We ran transition-state theory on optB88-vdW//r²SCAN+rVV10 on the reaction PhPO3H2 → C6H6O3P* + H* (by O-H scission, opening one of the surface's Si-O bonds; PhPO3H2 = phenylphosphonic acid) on amorphous SiO2 surface bearing 4.1 OH groups per nm² (lateral cell area 1.45 nm², under 10 Pa of gas) (remark: r2SCAN+rVV10 missed its lab check on sticking probabilities; one patch of a glass that a learned potential made; the product can fall back, so it assumes a further step that takes 1 s; the slab has a lower form; with estimated vibrations) and found that its log10 of the net rate per site in s⁻¹ at 150 °C, ignoring competing reactions is -6.2, its log10 of the net rate per site in s⁻¹ at 250 °C, ignoring competing reactions is -5.2, its log10 of the net rate per site in s⁻¹ at 350 °C, ignoring competing reactions is -5.5 and its log10 of the net rate per site in s⁻¹ at 450 °C, ignoring competing reactions is -7.0.